With DFT (r2SCAN), we obtain for N bound to the C vacancy in W<sub>2</sub>C (P-31m) (lowest in energy of the symmetry-distinct C sites, N–W coordination number 6) a nearest N–W separation of 2.11 Å and a d(N–V_C) with the vacancy at the nearest ideal C site of 0.00 Å.